Computed values

crystal	space group	theory	remark	formation energy from the elements [eV/atom]
Au3Ge2Sn2	C2/m, no. 12	DFT (PBEsol)	doubtful: it relaxed to a cell whose proportions differ from the given one's by over 8%	-0.05
CoRhTaZn	F-43m, no. 216	r2SCAN meta-GGA	doubtful: it includes the strain energy of another functional's geometry	-0.39
Cu4In4S7Se	Imm2, no. 44	DFT (PBEsol)	-	-0.49
CrNi3Pt	C2/m, no. 12	DFT (PBEsol)	-	-0.07
ordered Al2Se0.5S2.5	Cm, no. 8	r²SCAN+D3(BJ)	-	-1.25
La2SnY	P4/mmm, no. 123	r2SCAN meta-GGA	-	-0.52
Hf2TiSe4Te2	C2/m	r²SCAN+D3(BJ)	-	-1.26
AsBiGa2Sn4	I-4, no. 82	HSE06 hybrid DFT	-	0.00
GeZr2	P-62m, no. 189	r2SCAN meta-GGA	-	-0.79
IrCoGe4	P4/mmm	r2SCAN meta-GGA	-	-0.10
Hf2CN	P4/nmm	r²SCAN+SOC	doubtful: it includes the strain energy of another functional's geometry	-1.57
VSnS4	Pmn21	HSE06+D3(BJ)	doubtful: it includes the strain energy of another functional's geometry	-0.77
SnGe2SiSeS7	P1	PET-OMat-S (machine-learned potential)	-	-0.39
AlAuS2	P2/c, no. 13	DFT (PBEsol)	-	-0.71
Au2Mg3Zr	Pmc2_1, no. 26	mBEEF	doubtful: it includes the strain energy of another functional's geometry	-0.59
strontium thioaluminate	Cccm, no. 66	PET-MAD-S 1.6 (machine-learned potential)	-	-1.72